Simulation summary

crystal	case	method	result
intermediate in the aqueous cleavage of the Ge-S bond of GeH2(OH)-SGeH3 (a cluster model of GeS2) by water	3 further explicit waters, in pure water, associative path; at this point: adduct	B3LYP-D4/C-PCM	d(Ge–S) for the bond to the leaving group 2.565 Å
gaseous Ge(SH)3	name: tris(sulfanyl)germanium	ωB97X-D3(BJ)	centre-to-ligand Ge–S distance 2.218 Å; angle S-Ge-S 107 degrees
the intermediate in the aqueous cleavage of the Ge-S bond of Ge(OH)3-SGeH3 (a cluster model of sulfur-passivated germanium) by H3PO4	3 further explicit waters, etchant at 1 mol/L, associative path; at this point: adduct	B3LYP-D4/C-PCM	d(Ge–S) for the bond to the leaving group 2.214 Å
transition state in the aqueous cleavage of the Ge-S bond of GeH2(OH)-SGeH3 (a cluster model of GeS2) by HBr	3 further explicit waters, etchant at 1 mol/L, its parts already together, direct path with no adduct; at this point: Ge-Br forms, Ge-S breaks and H transfer	B3LYP-D4/C-PCM	d(Ge–S) for the bond to the leaving group 3.129 Å; imaginary-mode frequency νi (magnitude) 981 cm^-1; incipient Ge–Br bond length 2.429 Å; angle of the bond being formed to the leaving-group bond 173 degrees
aqueous Ge(OH)3-SGeH3	before any attack on the bond shown by the dash	B3LYP-D4/C-PCM	d(Ge–S) for the bond to the leaving group 2.200 Å
first transition state in the aqueous cleavage of the Ge-S bond of Ge(OH)3-SGeH3 (a cluster model of sulfur-passivated germanium) by HF	3 further explicit waters, etchant at 1 mol/L, associative path; at this point: Ge-F forms	B3LYP-D4/C-PCM	d(Ge–S) for the bond to the leaving group 2.197 Å; imaginary-mode frequency νi (magnitude) 108 cm^-1; incipient Ge–F bond length 2.524 Å; angle of the bond being formed to the leaving-group bond 80 degrees